DFT results

DFT-PBEsol gives kesterite-type CZGeSe (ε$_{biax}$ = -1.5% in the (001) plane) a strain energy per atom of 2.578 meV per atom and a mean biaxial stress (tension positive) of -1.254 GPa.

r²SCAN+D3(BJ) gives orthorhombic hydrogen (H) in #65 (+0.75% shear deformation between [010] and [100]) a strain energy per atom of 0.009 meV per atom and a τ$_{shear}$ of 0.010 GPa.

PET-OMat-S (machine-learned potential) predicts that trigonal AlGa$_{2}$In$_{3}$N$_{6}$ in #156 (+1.5% shear deformation between [11-20] and [1-100]) has a strain energy per atom of 0.739 meV per atom and a τ$_{shear}$ of 1.139 GPa.

WC gives tetragonal caesium silver antimony iodide (Cs$_{2}$AgSbI$_{6}$) in #123 (ε$_{biax}$ = +1.2% in the (100) plane) (remark: doubtful) a strain energy per atom of 1.497 meV per atom.

Stillinger-Weber (force field) predicts that trigonal Hg$_{2}$CdZnS$_{2}$Te$_{2}$ in #156 (ε$_{biax}$ = +1% in the (0001) plane) has a strain energy per atom of 1.560 meV per atom and a mean biaxial stress (tension positive) of 0.895 GPa.

MACE-MPA-0 (machine-learned potential) predicts that In2GaAlSb4 in Pmm2, orthorhombic (+1% uniaxial strain along [010]) has a strain energy per atom of 0.568 meV per atom and an applied uniaxial stress (σ > 0 for tension) of 0.551 GPa.

rev-vdW-DF2 gives trigonal Te in P3221 (+3.6% uniaxial strain along [0001], other dimensions held) a strain energy per atom of 9.460 meV per atom and an applied uniaxial stress (σ > 0 for tension) of 2.366 GPa.

PET-OMAD-S (machine-learned potential) predicts that KAlF4 in I-4m2 (+3% shear strain between [100] and [001]) has a strain energy per atom of 0.323 meV per atom and a τ$_{shear}$ of 0.220 GPa.

DFT (r2SCAN) gives trigonal titanium(IV) oxide (TiO$_{2}$) in #154 (+1.6% uniaxial strain parallel to [1-100]) a strain energy per atom of 0.695 meV per atom and an applied uniaxial stress (σ > 0 for tension) of 0.814 GPa.

PET-MAD-S 1.6 (machine-learned potential) predicts that Sn4Se5S3 in Cm (-2% biaxial strain in the (010) plane) has a strain energy per atom of 5.917 meV per atom and a mean biaxial stress (tension positive) of -1.853 GPa.

PET-OMat-S (machine-learned potential) gives beta-quartz silicon(IV) oxide (+1% biaxial strain in (0001), no Poisson relaxation) a strain energy per atom of 2.419 meV per atom and a mean biaxial stress (tension positive) of 2.730 GPa.

PET-OMat-S (machine-learned potential) gives orthorhombic SnPd$_{3}$ in #59 (+1.6% biaxial strain in (100), no Poisson relaxation) a strain energy per atom of 8.200 meV per atom and a mean biaxial stress (tension positive) of 4.761 GPa.